Computed values

the gas-phase ion-pair formation e⁻ + Zn(Me-amd) → Zn⁺ + Me-amd⁻ + e⁻, Me-amd: N,N'-dimethylacetamidinato by B2GP-PLYP-D3(BJ)//ωB97X-D3(BJ) (remark: not checked against measurements) => 0 K thermochemical threshold energy 8.82 eV
decomposition of surface-bound PFO to surface-bound PF and oxygen adatom on Ru(0001) by r2SCAN+rVV10//rev-vdW-DF2 (remark: the same calculation in rev-vdW-DF2 missed its lab check) => Ea from the adsorbed reactant 1.08 eV
amorphous Ta2O5 surface bearing 4.7 OH groups per nm², reaction C5H13O2Si* + H2O → C5H14O3Si + H* at a full inhibitor layer of trimethoxy(propyl)silane (bound by Si(nPr)(OMe)3 + H* → SiC5H13O2* + CH4O; 1.6 per nm²), 1.27 nm² periodic slab model by ωB97M-V//r2SCAN+rVV10 (remark: r2SCAN+rVV10 missed its lab check on layers' densities and losses; one patch of a glass that a learned potential made; other bonds change too; the slab has a lower form) => energy barrier with respect to the adsorbed state 2.54 eV, saddle-point energy relative to the isolated reactants 2.04 eV, energy change of reaction from isolated reactants to adsorbed products -0.27 eV, reaction energy including product desorption, relative to the separated reactants 1.57 eV, ΔE_des (gaseous product) 1.84 eV
titanium disilicide (TiSi2) (space group Fddd), O trapped at a vacancy of Ti, O neighboring 2 Si, incl. Ti vacancy formation, μ_O from O2(g), μ_Ti from pure Ti by r2SCAN+rVV10 on rescaled r2SCAN geometries (remark: not checked against measurements) => solution energy without ZPE correction 1.50 eV, solution energy including r2SCAN zero-point energy 1.52 eV
methylated amorphous SiO2 (a model of SiOCH), with 2.8 Si-CH3 and 1.4 OH per nm², inhibitor layer of trimethoxy(propyl)silane (bound by Si(nPr)(OMe)3 + H* → SiC5H13O2* + CH4O), 1.45 nm² cell by HSE06-D3(BJ)//r2SCAN+rVV10 (remark: r2SCAN+rVV10 missed its lab check on layers' densities and losses; another form might fill its gaps; one patch of a glass that a learned potential made; the slab may have a lower form; this layer may not form) => coverage at saturation, defined by site exhaustion or by further molecules gaining over 0.6 eV less than the first 0.7 molecules per nm²
adsorbed NH on the Ni-terminated (100) surface of δ-Ni2Si (axis convention b < a < c) by rev-vdW-DF2 => total net Bader charge summed over the adsorbate atoms -1.10 e, adsorption-induced work function shift Δφ for a surface area of 1.05 nm² per adsorbate -0.27 eV, largest harmonic frequency of the adsorbed species 3416 1/cm
a-InGaZnO4 (cooling rate 270 K/ps), O atom (bonded to 3 In and 1 Ga; to 2 In and 1 Ga without the defect; 3.63 Å from the defect) at an O vacancy holding one H (charge -1; as H on metal; the missing O was bonded to 2 In and 1 Ga; nearest metals Zn at 1.5 Å, In at 1.9 Å, Zn at 2.1 Å, Zn at 2.6 Å and Ga at 3.0 Å) by r2SCAN (remark: not checked against measurements; a learned potential made the glass; metals trap two of the electrons, and in HSE06 such forms are almost never as stable as charge +1; includes a lasting rearrangement of the glass; without the cell's charged background, about 0.2 eV higher per unit of positive charge; with the core hole its sign may differ) => initial-state O 1s core-level binding energy shift relative to the O average in the defect-free film 0.31 eV, initial-state O 1s core-level binding energy shift relative to the same atom in the defect-free structure 0.16 eV
Zn/Ta co-substituted wurtzite GaN with cation-site fractions of 16.7% Zn and 8.33% Ta, σ = 0, single SQS configuration, Ga36Zn8Ta4N48 by HSE06 (remark: not checked against measurements) => c-axis longitudinal speed of sound under open-circuit conditions 7.26 km s⁻¹
reaction HCl* + O* → OH* + Cl* on Ni/Si-terminated NiSi(010) (axes b < a < c) by harmonic transition-state theory on optB88-vdW//rev-vdW-DF2 (remark: the same calculation in rev-vdW-DF2 missed its lab check on barriers) => log10 of the forward rate constant in s⁻¹ at 200 °C, per site at unit coverages 11.7, log10 of the forward rate constant in s⁻¹ at 300 °C, per site at unit coverages 11.6, log10 of the forward rate constant in s⁻¹ at 400 °C, per site at unit coverages 11.5, log10 of the reverse rate constant in s⁻¹ at 300 °C, per site at unit coverages 4.2
scandium trialuminide (Al3Sc) (space group Pm-3m), free-standing 1.55 nm diameter [110] nanowire, 64-atom Al48Sc16 repeat unit by r2SCAN (remark: this method missed its lab check on elements' work functions) => work function Φ 3.97 eV
free-standing (01-11) film of 8 cation layers cut from hexagonal (P-3m1) La2O3, 3.9 x 3.9 x 6.1 Å reference cell for hkl, uncovered surfaces by one-shot HSE06 on r2SCAN+rVV10 orbitals and geometries (remark: this method missed its lab check; the k-mesh can miss a band edge) => ionisation potential from the bulk valence band maximum averaged over the two faces 5.96 eV
SiC (space group P63mc), slip by 1/3[1-100] on (0001), 6H polytype, in the glide set, under 3% compressive strain along the plane's normal, counting the work against that constant stress by HSE06 on r2SCAN geometries (remark: not checked against measurements) => γus (normal relaxation only) 3393 mJ/m², generalized stacking fault energy (GSFE) at the end of the slip path, relaxed only normal to the fault plane 2.3 mJ/m²
In-Zn-O in the amorphous phase (In:Zn at. ratio 1:3), Zn atom (neighbours O at 1.94, 1.97, 1.99 and 2.09 Å; nearest metal Zn at 2.94 Å; 2.28 Å from the defect) at interstitial H (charge +1; as a hydroxyl; nearest metals Zn at 2.3 Å, Zn at 2.3 Å, Zn at 2.5 Å, Zn at 2.5 Å and In at 2.6 Å) by r2SCAN ΔSCF (remark: not checked against measurements; a learned potential made the glass; without the cell's charged background, about 0.2 eV higher per unit of positive charge) => ΔBE(Zn 2p) relative to the Zn mean in the defect-free film 0.38 eV
AlN(10-10), with one NH2 on each top Al and one H on each top N, after adsorbing 8.6 HCl per nm², in-plane supercell area: 0.93 nm2 by r2SCAN+rVV10 => number of back bonds broken in the simulation cell 0.0
AlMe2Cl adsorbed on bare Re(0001), coverage 0.95 per nm², intact by r2SCAN+rVV10 (remark: this method missed its lab check; at best metastable, as a reacted form is lower in r2SCAN+rVV10) => adsorption energy relative to half a free dimethylaluminium chloride molecule, [AlMe2Cl]2 -1.52 eV
the reaction RhCl(PF3)2* → Rh(PF3)2* + Cl* on Rh(111) by optB88-vdW//rev-vdW-DF2 (remark: the same calculation in rev-vdW-DF2 missed its lab check; it probably has a faster way to split) => Ea from the adsorbed reactant 0.06 eV, TS energy vs. gas-phase reactant -3.34 eV
amorphous Si3N4 with surface densities of 4.3 NH2 and 4.3 NH per nm², reaction N-H* + HfCl4 → N-HfCl3* + HCl at a full inhibitor layer of benzenethiol (bound by PhSH + NH2* → C6H5S* + NH3; 3.4 per nm²), 1.16 nm² slab cell, gas phase at 10 Pa by transition-state theory on optB88-vdW//r2SCAN+rVV10 (remark: not checked against measurements; its edge-sharing tetrahedra may be unusually reactive; one patch of a glass that a learned potential made; the slab has a lower form; with estimated vibrations) => Arrhenius activation energy of the reaction from the adsorbed state at 250 °C 1.65 eV, log10 of the surface reaction rate constant relative to the adsorbed state, k in s⁻¹, T = 250 °C -5.1, log kb (base 10, backward reaction, s⁻¹) at 250 °C 12.1, log10 γ (γ = reaction probability per collision) at 250 °C -17.0
Al(Me-amd) adsorbed on Ni(111), Me-amd: N,N'-dimethylacetamidinate by optB88-vdW//rev-vdW-DF2 (remark: the same calculation in rev-vdW-DF2 missed its lab check) => formation energy referenced to solid Al and gas-phase CH4, NH3 and H2 1.46 eV
WOF3 (space group P212121) by RPBE//rev-vdW-DF2 (remark: not checked against measurements; open d shells are described poorly without a U) => ΔGf at 200 °C (harmonic phonons) relative to solid W, O2(g) at 1 bar and F2(g) at 1 bar -1.971 eV/atom, ΔGf at 300 °C (harmonic phonons) relative to solid W, O2(g) at 1 bar and F2(g) at 1 bar -1.906 eV/atom, ΔGf at 400 °C (harmonic phonons) relative to solid W, O2(g) at 1 bar and F2(g) at 1 bar -1.842 eV/atom
a-Si:H with C_H = 10 at.% (simulation cell: H12Si108), one HCl molecule by r2SCAN on r2SCAN+rVV10 geometries (remark: not checked against measurements; a learned potential made the glass; for the intact gas, which may also react with the glass; may be too low, as a cell with no path isn't counted) => median permeation barrier over 2 cells (highest point on the lowest-barrier path through the glass, relative to the free gas) 2.67 eV, median diffusion barrier over 2 cells (highest point on the lowest-barrier path through the glass, relative to the lowest-energy site) 2.20 eV
t-phase Hf0.5Zr0.5O2 (P42/nmc) with 6.25% Cr (cation-site basis) and 1.56% compensating O vacancies (O-site basis), σ = 0, single SQS configuration, Hf15Zr15Cr2O63 by PBEsol (remark: the same calculation in r2SCAN+rVV10 missed its lab check; the tetragonal cell is distorted, and is tetragonal only on average) => mean static k value at fixed strain 35.5, lowest principal clamped static permittivity ε^S 21.0, intermediate principal static κ at fixed strain 39.0, largest principal static εr at constant strain 46.5
CoSi2 (space group Fm-3m), interstitial Ir by r2SCAN + defect scattering theory (remark: not checked against measurements) => residual resistivity per atomic percent in the dilute limit 6.98 μΩ cm per at.%
Si–N bond cleavage in the silicon oxynitride cluster model Si(OSiH3)(NH2)2-NHSiH3 by HF2⁻ in aqueous solution, microsolvated by 3 extra waters, 1 mol/L etchant, associative route by PBE0-D3(BJ)/SMD//B3LYP-D4 (remark: this method missed its lab check; in ωB97M-V/SMD it lies below a neighboring minimum, so is no barrier from that side) => TS2 free energy referenced to the free reactants (H-transfer step, T = 25 °C) 42.4 kJ mol⁻¹, Gibbs free energy of TS3 (H transfer) relative to the separated reactants at 25 °C 44.6 kJ mol⁻¹
sixth transition state in the aqueous cleavage of the Si-N bond of Si(NH2)2F-NHSiH3 (a cluster model of silicon nitride) by HF, 3 further explicit waters, etchant at 1 mol/L, associative path; at this point: Si-N breaks by ωB97M-V/SMD//B3LYP-D4 => Wiberg bond index of the Si–N bond to the leaving group 0.13, IAO atomic charge at the Si centre 1.89 e, IAO charge on the leaving N -0.99 e
fluorinated monoclinic HfO2(-111), with 18.3 F per nm², surface Hf atom (bonded to 4 F and O, and to C of the adsorbate; 0.2 Å below the adsorbate-free surface's top heavy atom) beside reacted InMe3 (split into C2H6In (on F) and CH3 (on Hf)), coverage 0.76 per nm² by HSE06 ΔSCF on r2SCAN+rVV10 geometries (remark: its lab check passed, but had no case like this; the surface is metastable, as it has a lower form; its calibration, in a metal, may not carry over; other products may be lower; less sure for a transition metal in a compound) => Hf 4f7/2 core-level binding energy (CLBE, from the surface's pre-adsorption vacuum level, aligned to one measured peak) 24.46 eV
interstitial Al in organosilicate glass (SiCOH) with CH2 making up a quarter of the inter-silicon bridges, total charge +3, EF halfway between the band edges, sample mean over cells with the metal at each cell's lowest-energy site by PBEsol on r2SCAN geometries (remark: not checked against measurements; the glass is a bond-switching model) => formation energy with μ_Al = E(bulk Al) 5.80 eV, insertion energy relative to an isolated Al atom 1.99 eV
antipolar orthorhombic (Pbca) Hf0.5Zr0.5O2 with Sm on 18.8% of the cation sites and compensating vacancies on 4.69% of the O sites, stress-free, one quasi-random Hf13Zr13Sm6O61 cell by PBEsol (remark: not checked against measurements; the antipolar phase is strongly distorted) => pseudocubic short-axis length 5.113 Å, middle pseudocubic lattice parameter 5.153 Å, maximum pseudocubic lattice parameter 5.236 Å
BN (space group F-43m), Be on B's site at the intrinsic stacking fault on (111), charge -1 by HSE06 on r2SCAN geometries (remark: not checked against measurements) => dopant segregation energy at the site closest to the fault plane, taken from the side of the polar fault with the lower dopant energy, negative values meaning segregation is favored -0.055 eV
reaction Ti(CH3)2Cp2* → Ti(cyclo[CCHCHCHCH])(CH3)2(Cp)* + H* on Al-terminated Al3Ti(110) by harmonic transition-state theory on r2SCAN+rVV10//rev-vdW-DF2 (remark: the same calculation in rev-vdW-DF2 missed its lab check on barriers; it probably has a faster way to split) => log10(k1/s⁻¹), forward step, T = 200 °C 0.7, log10(k1/s⁻¹), forward step, T = 300 °C 2.8, log10(k1/s⁻¹), forward step, T = 400 °C 4.2, log10 of the reverse rate constant in s⁻¹ at 300 °C, per site at unit coverages 2.4, log10 of the reaction probability per incident gas molecule at 300 °C -9.0
Re(0001)/w-AlN(0001)/Re(0001) junction in short circuit, 8 cation planes thick, hcp Re strained to fit the film, abrupt single-domain model, planes counted from the interface that the polarization points away from by r2SCAN+rVV10 (remark: not checked against measurements) => electronic density of states D(EF) in cation layer 1 0.0063 per eV per cation, electronic density of states D(EF) in cation layer 2 0.00049 per eV per cation, electronic density of states D(EF) in cation layer 3 5.7e-05 per eV per cation, electronic density of states D(EF) in cation layer 4 9e-06 per eV per cation, electronic density of states D(EF) in cation layer 5 4.3e-05 per eV per cation, electronic density of states D(EF) in cation layer 6 0.00023 per eV per cation
clean anatase TiO2(101) surface, ordered monolayer of the thiol C11H24OS (R-SH → RS* + H*, R = 11-hydroxyundecyl, H* on a surface anion), grafting density 3.45 molecules/nm², 2 per simulation cell by rev-vdW-DF2 (remark: this kind of calculation missed its lab check; such tilts were far too large; protons moved, so the layer isn't quite the equation's product) => average angle between the molecular tails and the surface normal 50.5 degrees
Ru in place of one Ni atom 0.7 Å below the Si-terminated NiSi2(111) surface by r2SCAN+rVV10 on rescaled rev-vdW-DF2 geometries (remark: the same calculation in rev-vdW-DF2 missed its lab check on pure metals) => substitution energy of Ru for Ni relative to solid Ru and ferromagnetic bulk Ni -0.15 eV, impurity segregation energy, E(this site) − E(same site type 3.8 Å deep) 0.20 eV